crystal & space group & case & functional & frequency of the lowest Γ-point optical mode (negative values denote imaginary frequencies) [cm⁻¹] \\
\hline
kotulskite (PdTe) & P63/mmc & - & PET-OMat-S (machine-learned potential) & 68.02 \\
In3PAs2 & Imm2 & - & LDA & 52.56 \\
tetragonal Ni$_{3}$Ag$_{2}$Cu$_{7}$ intermetallic & P$\bar{4}$m2 & - & PET-OMat-S (machine-learned potential) & 78.69 \\
hexagonal close-packed iridium & - & at 5 GPa & r2SCAN & 126.8 \\
Al$_8$As$_{10}$GaIn & No. 8 & - & PET-OMat-S (machine-learned potential) & 47.23 \\
tetragonal NbBi intermetallic & I4$_{1}$md & biaxially strained by +0.8% in the (001) plane & PBE & 81.18 \\
cubic perovskite GeTiO$_{3}$ & - & - & vdW-DF-cx & -234.9 \\
monoclinic BAl$_{5}$P$_{6}$ & Cm & - & PET-OMAD-S (machine-learned potential) & 96.82 \\
Ge3Si5 & Pmm2 & +4.5% biaxial strain in the (001) plane & PBEsol & 96.98 \\
LiFeP & P4/nmm & +3% uniaxial strain along [001], other dimensions held & PBEsol & 246.5 \\
cubic RuSi$_{2}$ (ruthenium silicide) & Fm$\bar{3}$m & at the lattice parameters of CoSi$_{2}$ & optB88-vdW & 368.3 \\
PtAgRhAl & Pmmm & - & PET-OMat-S (machine-learned potential) & 77.85 \\
hexagonal HfVN$_{2}$ (hafnium vanadium nitride) & P$\bar{6}$m2 & biaxially strained by +1.2% in the (0001) plane & PBEsol & 149.4 \\
rhombohedral In$_{2}$GaAlSb$_{4}$ (indium gallium aluminum antimonide) & R3m & - & PET-OMat-S (machine-learned potential) & 27.82 \\
hexagonal Ti (titanium) & P6/mmm & +1% uniaxial strain parallel to [11$\bar{2}$0] & PBE & 136.5 \\
orthorhombic BaSrZrPbO$_{6}$ & Pmmm & - & rVV10+U & -139.9 \\